compound	case	method	remark	isotropic ¹⁸³W hyperfine coupling a [MHz]
m-hafnia	W_i center, charge +1, spin 1/2, about C1 symmetry, nucleus: W with 6 O at 2.09 to 2.21 Å and 4 Hf at 2.59 to 2.84 Å, part of the defect and with the most spin	PBEsol on HSE06 geometries	transition-metal guests' couplings missed their lab check; much of the isotropic part may be the PAW potential's error; the PAW potential made test molecules' isotropic parts too large; the orbital term is left out, and may be large; the isotropic part lacks core polarization	281